| Compound | Space group | System | Method | Remark | Result |
|---|---|---|---|---|---|
| ZrO2(-111) (monoclinic, fluorinated surface, 18.0 F/nm²) | - | reaction Zr(CO)* + 4 F* → Zr vacancy + ZrF4(CO)(g) at a top Zr atom (originally bonded to 6 F; already out on the surface, 6.4 Å from its lattice site), in a rebuilt form of the surface, 1.33 nm² cell | rev-vdW-DF2//r2SCAN+rVV10 | not checked against measurements; a state may be metastable; the surface has many rebuilt forms, and lower ones may exist; the surface is metastable, as it has a lower form | energy cost of releasing the etch product from the surface into the gas phase 2.16 eV |
| gas-phase addition MoO2(acac)2 + BH3 → MoH(O)(BH2O)(acac)2 | - | acac: acetylacetonate | transition-state theory with Eckart tunneling on ωB97M-V//ωB97X-D3(BJ) | not checked against measurements; overstated, as the saddle lies below the reactants; may be far slower at low pressure | log₁₀[k_∞(100 °C)/(cm³ molec⁻¹ s⁻¹)] -9.6; log₁₀[k_∞(200 °C)/(cm³ molec⁻¹ s⁻¹)] -10.3; log₁₀[k_∞(300 °C)/(cm³ molec⁻¹ s⁻¹)] -10.8; log₁₀[k_∞(400 °C)/(cm³ molec⁻¹ s⁻¹)] -11.2 |
| neutral complex [VF2(OH)(H2O)3] in water | - | octahedral, triplet | ωB97M-V/SMD//B3LYP-D4 with 12 explicit outer waters | - | total charge on the outer waters from IAO population analysis 0.03 e |
| w-AlN | - | Be atom occupying an Al lattice site paired with a Li atom occupying an Al lattice site, charge -1, spin 1, about C1 symmetry, nucleus: Al with 4 N at 1.88 to 1.89 Å, 1.89 Å from the atom with the most spin | r2SCAN on HSE06 geometries | the isotropic part lacks core polarization | ²⁷Al Fermi contact coupling A_iso -15.2 MHz; b(²⁷Al) = (A_∥ − A_iso)/2 0.48 MHz |
| loss of one H atom from adsorbed CH3CH2OH to the Ru(0001) surface, leaving CH2CH2OH* and H*, at a fluorine precoverage of 11.8 atoms per nm² | - | 1.02 nm² cell | optB88-vdW//rev-vdW-DF2 | not checked against measurements | energy of reaction with all species adsorbed separately 1.60 eV |
| the reaction Ir(cyclo[CH2CHCHCHCHCH])(EtCp)* → Ir(EtCp)* + cyclo[CH2CHCHCHCHCH]* on Ir(100) | - | - | harmonic transition-state theory on optB88-vdW//rev-vdW-DF2 | the same calculation in rev-vdW-DF2 missed its lab check on barriers; an adsorbate's ring lies on the surface, and has nearly left its metal | decadic logarithm of the forward rate coefficient in s⁻¹ at 200 °C 4.4; decadic logarithm of the forward rate coefficient in s⁻¹ at 300 °C 5.9; decadic logarithm of the forward rate coefficient in s⁻¹ at 400 °C 6.9 |
| Al(CH3)Cl2 on η2-CuAl(001) with mixed Al/Cu termination (cell axes ordered b < c < a) | - | - | RPBE//rev-vdW-DF2 | the same calculation in rev-vdW-DF2 missed its lab check on binding energies | harmonic Gibbs free energy of adsorption at 10 Pa and 200 °C 0.08 eV; harmonic Gibbs free energy of adsorption at 10 Pa and 300 °C 0.34 eV; harmonic Gibbs free energy of adsorption at 10 Pa and 400 °C 0.61 eV |
| HfSiO4 | I41/amd | Ni on Hf's site, in its lowest form at each charge | r2SCAN | the supercell may bias an open shell's anisotropy; not checked against measurements | gradient of formation energy against tensile biaxial strain, (001) plane, charge -2, p-type limit (E_F at VBM) 37 meV/%; minimum ∂E_form/∂ε over orientations, uniaxial tension along [100] with lateral relaxation, charge state -2, Fermi level at E_v 17 meV/%; strain coefficient of the formation energy (tension positive) for uniaxial loading along [100] with free lateral relaxation, most positive over orientations, charge -2, Fermi level at E_V 18 meV/% |
| regular Hf-O bond near the interface of HfO2 on In-terminated InAs(001) | - | 3.2 Å into the amorphous HfO2 from interface 1, the upper cation-terminated (001) face of InAs against HfO2, total charge 0, reaction: among the atoms of Hf-O + H2, a step that breaks In-O, In-O, O-Hf, O-Hf, Hf-O and H-H and forms In-O, In-H, O-Hf, O-H, O-Hf, Hf-O and Hf-O | r2SCAN + transition-state theory with a kT/h prefactor | one path at one site in one model; a more direct path may be much lower; not checked against measurements | log10 of the ZPE-corrected forward rate constant in s⁻¹ at 125 °C 3.5; log10 of the ZPE-corrected forward rate constant in s⁻¹ at 400 °C 7.6; common logarithm of the zero-point-corrected back-reaction rate in s⁻¹ at 125 °C 8.5; common logarithm of the zero-point-corrected back-reaction rate in s⁻¹ at 400 °C 10.5 |
| the reaction SiHCl3* → SiHCl2* + Cl* on Si-terminated CoSi2(111) precovered with 3.4 (EtCp) per nm² | - | 1.49 nm² cell | RPBE//rev-vdW-DF2 | the layer has a lower arrangement that the search missed; the barrier may be too high, as the path starts above the reactants' lowest state; the barrier may be too low, as DFT didn't follow the whole path | saddle-point energy with respect to the gaseous reactant 2.18 eV |
| amorphous indium zinc oxide with an atomic In:Zn ratio of 1:2 | - | O atom (bonded to 3 In and 1 Zn; 3.23 Å from the defect) at an O vacancy holding two H (charge +2; as one H on metal and a hydroxyl; the missing O was bonded to 2 In and 2 Zn; nearest metals Zn at 1.9 Å, In at 2.4 Å, Zn at 2.7 Å, In at 2.7 Å and Zn at 3.1 Å) | r2SCAN | such values missed their lab check; a learned potential made the glass | C_Q(¹⁷O) -2.10 MHz; quadrupolar asymmetry parameter η_Q 0.89 |
| amorphous gallium zinc oxide with an atomic Ga:Zn ratio of 1:5 | - | Zn atom (bonded to 4 O; 3.49 Å from the defect) at an O vacancy holding two H (charge 0; as two H on metals; the missing O was bonded to 4 Zn; nearest metals Zn at 2.0 Å, Zn at 2.1 Å, Zn at 2.4 Å, Zn at 2.8 Å and Zn at 2.9 Å) | HSE06 on r2SCAN geometries | such values missed their lab check; a learned potential made the glass; includes a lasting rearrangement of the glass | ⁶⁷Zn quadrupolar coupling constant C_Q -38.4 MHz |
| ZrC | Fm-3m | in shear on (111) along [11-2], other stresses relaxed | r2SCAN | past the first instability in r2SCAN | bond distance r_Zr–C (bond with the largest elongation, shear strain 17.5%) 2.479 angstrom; bond distance r_Zr–C (bond with the largest elongation, shear strain 21%) 2.510 angstrom; bond distance r_Zr–C (bond with the largest elongation, shear strain 24.5%) 2.543 angstrom; bond distance r_Zr–C (bond with the largest elongation, shear strain 28%) 2.577 angstrom; bond distance r_Zr–C (bond with the largest elongation, shear strain 31.5%) 2.613 angstrom; bond distance r_Zr–C (bond with the largest elongation, shear strain 35%) 2.651 angstrom |
| pristine (010) surface of β-Ga2O3 | - | ordered monolayer of the alcohol C18H38O (R-OH → RO* + H*, R = octadecyl, H* on a surface anion) | BEEF-vdW on rev-vdW-DF2 geometries | not checked against measurements; the uncoated surface has a lower, rebuilt form; a small difference, which magnifies errors; at one density or more, includes a rearrangement of the surface | ΔE_rxn per additional molecule for a coverage change from 1.46 to 2.91 nm⁻² (exothermic if negative) -2.1 eV |
| bare (0001) β-Si3N4 | - | F atom (bonded to Si of the surface; F-surface Si 1.59 Å; one of 3 alike) of reacted SF6 (split into F2S (on N) and 4 × F (on Si)), coverage 0.67 per nm² | PBEsol ΔSCF on r2SCAN+rVV10 geometries | its lab check passed, but had no case like this; the surface is metastable, as it has a lower form; other products may be lower | F 1s binding energy (referenced to the vacuum level of the adsorbate-free surface, calibrated to one measured line) 691.47 eV |
| V-doped 4H-SiC (P6₃mc, 1.3×10²¹ cm⁻³, 2.78% of C sites substituted) | - | periodic array of neutral dopants, site beside 4 Si (hexagonal), at the undoped r2SCAN lattice, site symmetry m, no spin-orbit coupling | TASK on r2SCAN geometries | not checked against measurements; another form is close in energy, and other methods may prefer it | calculated mean energy of the third-lowest majority-spin in-gap impurity band relative to the VBM 1.48 eV; calculated bottom of the third-lowest majority-spin impurity band in the gap (above the valence band edge) 1.36 eV; calculated top of the third-lowest majority-spin impurity band in the gap (above the valence band edge) 1.55 eV; filling of the third-lowest majority-spin impurity band in the gap 100 %; share on V of the third-lowest majority-spin impurity band in the gap 71 %; share on V's neighbors of the third-lowest majority-spin impurity band in the gap 8 % |
| diamond (C) | - | Mg on a lattice site paired with Sn on a lattice site, charge -2, atom: Sn with 6 C at 1.98 to 2.35 Å and 1 Mg at 2.29 Å, part of the defect | r2SCAN ΔSCF | such values missed their lab check, which had only other elements; one k-point can split like atoms by about 0.3 eV | ΔE_B(Sn 3d) relative to Sn_C (q = 0) -2.26 eV; Sn 3d initial-state CLS vs. Sn_C (q = 0) -2.28 eV; final-state component of the Sn 3d CLS (vs. Sn_C with q = 0) 0.02 eV |
| wurtzite-type AlN doped with silicon on 4.17% of the cation sites and carbon on 4.17% of the anion sites | - | stress-free, one quasi-random Al46Si2C2N46 cell, uniform polarization reversal through the layered hexagonal structure | r2SCAN+rVV10 | - | V_TS per cation 19.51 Å3; c/a ratio at the transition state 1.288; calculated energy gap (at the transition state) 3.77 eV |
| amorphous indium gallium oxide with an atomic In:Ga ratio of 2:1 | - | O atom (bonded to 2 In and 2 Ga; to 1 In and 2 Ga without the defect; 3.64 Å from the defect) at interstitial H (charge -1; as a hydroxyl; nearest metals Ga at 2.4 Å, In at 2.7 Å, In at 2.8 Å, Ga at 2.8 Å and In at 3.0 Å) | HSE06 on r2SCAN geometries | such values missed their lab check; a learned potential made the glass; it may ionize in a larger cell; metals trap two of the electrons, and in HSE06 such forms are almost never as stable as charge +1 | C_Q(¹⁷O) 3.81 MHz |
| the gas-phase dissociative electron attachment e⁻ + TiCl3(OEt) → TiCl2(OEt)⁻ + Cl | - | - | CCSD(T)//ωB97X-D3(BJ) | not checked against measurements; some of this molecule's thresholds have a large triples correction | thermochemical threshold at 0 K 2.93 eV |
| amorphous multicomponent oxide with In, Ga and Zn cations in a mole ratio of 5:1:6 | - | O atom (neighbours Zn at 2.01 Å (which has 4 O), Zn at 2.03 Å (5 O), Zn at 2.04 Å (3 O), Zn at 2.05 Å (5 O); 3.37 Å from the defect) at an O vacancy with one H 2.4 Å away (charge -1; as H on metal; the missing O was bonded to 1 In and 2 Zn; the metals nearest to the vacant site are Zn at 1.5 Å, Zn at 1.6 Å, In at 2.4 Å, Zn at 2.8 Å and Zn at 2.9 Å) | r2SCAN | not checked against measurements; a learned potential made the glass; it may ionize in a larger cell; metals trap two of the electrons, and in HSE06 such forms are almost never as stable as charge +1; without the cell's charged background, about 0.2 eV higher per unit of positive charge; with the core hole its sign may differ | O 1s XPS binding energy shift (initial-state approximation) referenced to the mean of all O sites in the defect-free film -0.35 eV; initial-state chemical shift of the O 1s XPS binding energy from the same atom's defect-free value -0.42 eV |
| amorphous multicomponent oxide with In, Ga and Zn cations in a mole ratio of 1:2:1 | - | O atom (bonded to 3 In and 1 Ga at 2.07 to 2.19 Å), defect-free, quenched sample 7 | LAK on r2SCAN geometries | such values missed their lab check; a learned potential made the glass | C_Q(¹⁷O) 2.18 MHz |
| bare SnO2(110) in the rutile structure | - | ordered monolayer of the carboxylic acid C7HF5O2 (R-COOH → RCOO* + H*, R = pentafluorophenyl, H* on a surface anion), 2.33 molecules per nm², 1 per cell | BEEF-vdW on rev-vdW-DF2 geometries | not checked against measurements; sensitive to the slab's thickness | per-molecule reaction energy ΔE_r (from the uncoated surface and gaseous reactant, ΔE_r < 0 favorable) -2.48 eV |
| the reaction Al(CH3CH(CH2)CH3)3* → Al(CH3CH(CH2)CH3)2* + CH3CH(CH2)CH3* on Al/Sc-terminated Al3Sc(111) precovered with 6.9 Br per nm² | - | 2.03 nm² cell | rev-vdW-DF2 | this method missed its lab check on clean surfaces' barriers; it binds differently on the clean surface | change in transition-state energy from the clean surface, with both energies relative to the gas 1.63 eV |